Q: What does DFT (r2SCAN) give for the HfZr$_5$N$_5$ (201) surface (space group C2/m)?
A: The WF is 2.57 eV.

Task: estimate the DFT (r2SCAN) result for the Ni$_{19}$Ge$_{12}$ (100) surface (space group C2) (ISPIN = 1).
Answer: WF 4.90 eV

Task: estimate the DFT (r2SCAN) result for the FeNiSi (210) surface (space group Pnma).
Answer: WF 4.89 eV

Task: estimate the DFT (r2SCAN) result for the Ta$_2$Fe$_7$ (101) surface (space group Fmmm).
Answer: WF 4.30 eV

Q: What does r²SCAN+rVV10 give for the (001) surface of SnIrSe (space group P21/c)?
A: The WF is 4.85 eV.

Q: What does DFT (r2SCAN) give for the Mg$_3$ScO$_4$ (211) surface (space group Pm$\bar{3}$m)?
A: The WF is 3.58 eV.

Task: estimate the r²SCAN+rVV10 result for the B2 CaPd (221) surface.
Answer: WF 3.08 eV

Task: estimate the DFT (r2SCAN) result for the ScAg$_4$ (310) surface (space group I4/m).
Answer: WF 4.04 eV

Task: estimate the DFT (r2SCAN) result for the Sc$_3$TeS (10$\bar{1}$) surface (space group P2$_1$/m).
Answer: WF 3.28 eV

Task: estimate the r²SCAN+rVV10 result for the ScCuIn$_2$ (116) surface (space group I4/mmm).
Answer: WF 4.17 eV

Task: estimate the r²SCAN+rVV10 result for the Hf$_3$Ge (110) surface (space group P4$_2$/n).
Answer: WF 3.58 eV

Task: estimate the DFT (r2SCAN) result for the (13-1) surface of Hf2Ni6Pt (space group C2/m) (no spin).
Answer: WF 4.33 eV

Task: estimate the DFT (r2SCAN) result for the W$_7$Mo$_5$ (111) surface (space group Cmmm).
Answer: WF 4.06 eV

Q: What does r²SCAN+rVV10 give for the (110) surface of ZrAsS (space group P4/nmm)?
A: The WF is 4.00 eV.

Task: estimate the DFT (r2SCAN) result for the (01-12) surface of Co2Al (space group P-3m1).
Answer: WF 4.86 eV

Task: estimate the DFT (r2SCAN) result for the (210) surface of HfNiGe (space group Pnma) (no spin).
Answer: WF 4.38 eV